First-principles data

At the rev-vdW-DF2 level, Mo–O bond scission in MoO((CH3)3CN)* to form Mo((CH3)3CN)* and O* on Mo(111) shows a length of the breaking Mo-O bond in the transition state of 2.94 Å, a transition-state imaginary-mode wavenumber with immobile slab atoms, sign dropped of 64 cm^-1, a net Bader charge of the adsorbate at the transition state of -1.44 e and an E_ZPE(TS) − E_ZPE(IS) of -0.01 eV.
At the TASK on r²SCAN geometries level, ZnO (P63mc) with Zr on 2.08% of the Zn sites (8.8×10²⁰ cm⁻³) (periodic array of neutral dopants, at the undoped r2SCAN lattice, no spin-orbit coupling) (remark: not checked against measurements) shows a Fermi level referenced to the CBM in the charged, jellium-compensated undoped cell with as many conduction electrons of 1.419 eV.
At the PBEsol on rescaled r²SCAN geometries level, a suspended (001)-oriented film, 1.7 nm in thickness, of orthorhombic TiSi2 (titanium disilicide) (Fddd, no. 70) (a < b < c setting, 8 atomic layers thick, ordered N adlayer on the top surface at 5.1 atoms/nm², T = 300 K, transport along [1-10]) (remark: not checked against measurements; functionals differ widely on its moments) shows a ballistic electrical conductance per unit width with a rigid -0.2 eV shift of the Fermi level of 10.9 G₀/nm, a ballistic electrical conductance per unit width with a rigid -0.1 eV shift of the Fermi level of 10.5 G₀/nm, a ballistic electrical conductance per unit width with a rigid +0.1 eV shift of the Fermi level of 9.56 G₀/nm and a ballistic electrical conductance per unit width with a rigid +0.2 eV shift of the Fermi level of 10.4 G₀/nm.
According to B2GP-PLYP-D3(BJ)//ωB97X-D3(BJ), the gas-phase dissociation SiF3(OPh) → SiF2(OPh) + F (remark: not checked against measurements) has a dissociation energy at 0 K of 6.94 eV.
According to DD-r²SCAN, interstitial N in InGaZnO4 (P2/m) (with its cations ordered, net spin 2 μB at charge +1 and 1 μB at charge 0, in a metastable form at charge +1) (remark: one charge is never the lowest (negative U)) has an ε(+/0) − E_v of 2.44 eV and an E_c − ε(+/0) of 1.64 eV.
According to LAK on r²SCAN geometries, an O atom (bonded to 2 In, 1 Ga and 1 Zn; 3.03 Å from the defect) at interstitial H (charge -1; as H on metal; nearest metals In at 1.8 Å, Ga at 2.3 Å, Ga at 2.7 Å, Zn at 2.8 Å and Zn at 3.0 Å) in a-InGaZnO (In:Ga:Zn = 4:2:3) (remark: such values missed their lab check; a learned potential made the glass; usually not the lowest form at this charge) has a NQCC C_Q for ¹⁷O of 2.03 MHz.
According to r²SCAN ΔSCF on r²SCAN+rVV10 geometries, a surface Hf atom (bonded to 7 O; 2.6 Å below the adsorbate-free surface's top heavy atom) beside intact adsorbed HfCp(NMe2)3 on amorphous HfO2 bearing 6.7 OH groups per square nanometer (adsorbed at a surface density of 0.84 × 10¹⁴ per cm²) (remark: its lab check passed, but had no case like this; one small patch, and a learned potential made the glass; its calibration, in a metal, may not carry over; at best metastable, as a reacted form is lower; a bond of the surface opens; less sure for a transition metal in a compound) has a BE(Hf 4f7/2) relative to E_vac of the surface prior to adsorption (single-line experimental calibration) of 21.07 eV.
According to r²SCAN+rVV10, a freestanding Hf0.5Zr0.5O2 membrane with (101) faces and 4 cation layers, derived from the polar oIII polymorph (Pca2_1) (polarization along the c axis, alternating Hf/Zr layers, bare surfaces) (remark: not checked against measurements) has a cation-plane spacing d(1–2), numbered inwards from the face at the positive end of the polarisation of 1.324 Å, a cation-plane spacing d(2–3), numbered inwards from the face at the positive end of the polarisation of 2.130 Å and a cation-plane spacing d(3–4), numbered inwards from the face at the positive end of the polarisation of 1.525 Å.
At the HSE06+D3(BJ) level, an O vacancy near the interface of an amorphous HfO2 layer on a WSe2 monolayer (site with bonds to 4 Hf in the amorphous HfO2 layer, 3.5 Å from interface 2, E_F at the top of the monolayer WSe2 valence band, with respect to O2 molecules) (remark: one site in one model; a lower structure may be missing; not checked against measurements) shows a formation energy (q = +2) of 2.06 eV.
According to ωB97M-V//ωB97X-D3(BJ), the electron-induced dipolar dissociation of gaseous B(OH)2 into B(OH)⁺ and OH⁻ (remark: not checked against measurements) has a reaction threshold energy from thermochemistry at 0 K of 12.09 eV.
According to HSE, substitutional Zn on the Al site in zinc-blende aluminum arsenide (defect charge of -1) has a direction-independent on-site spring constant k of zinc of 6.7 eV/Å².
According to ωB97M-V//ωB97X-D3(BJ), the gas-phase abstraction SiHCl3 + OH → SiCl3 + H2O has a molar reaction enthalpy Δ_rH at T = 298 K of -101.4 kJ mol⁻¹, a ΔG_rxn (100 °C, 1 bar) of -105.4 kJ mol⁻¹, a ΔG_rxn (200 °C, 1 bar) of -106.3 kJ mol⁻¹, a ΔG_rxn (300 °C, 1 bar) of -107.2 kJ mol⁻¹ and a ΔG_rxn (400 °C, 1 bar) of -107.9 kJ mol⁻¹.
According to RPBE//rev-vdW-DF2, ScBr3* + Al* → ScBr2* + AlBr* on the Al/Sc-terminated Al3Sc(111) surface (remark: this method puts whole depositions too far uphill) has a reaction energy with each species adsorbed separately of 0.48 eV.
According to RPBE on rescaled PBEsol geometries, an isolated [110] nanowire with a diameter of 0.64 nm, made of cubic Pt (platinum) (Fm-3m, no. 225) (6-atom repeat unit, axial transport at 300 K) (remark: not checked against measurements) has a ballistic Landauer conductance at μ − E_F = -0.2 eV of 7.48 G₀, a ballistic Landauer conductance at μ − E_F = -0.1 eV of 6.27 G₀, a ballistic Landauer conductance at μ − E_F = +0.1 eV of 5.97 G₀ and a ballistic Landauer conductance at μ − E_F = +0.2 eV of 6.32 G₀.
According to B2GP-PLYP-D3(BJ)//ωB97X-D3(BJ), the gas-phase dissociative ionization e⁻ + HfMe3 → HfMe2⁺ + CH3 + 2 e⁻ (remark: not checked against measurements) has a reaction threshold energy from thermochemistry at 0 K of 9.38 eV.
According to DD-PBE0, N occupying the oxygen site in amorphous 3:1:1 In-Ga-Zn oxide (parent site O, CN = 3: Zn (1.91 Å), In (2.02 Å), In (2.03 Å)) (remark: a learned potential made the glass; not checked against measurements, and a related check on crystals missed; one site in one model) has an E_c − ε(+/-) of 0.81 eV and an ε(+/-) − E_v of 2.19 eV.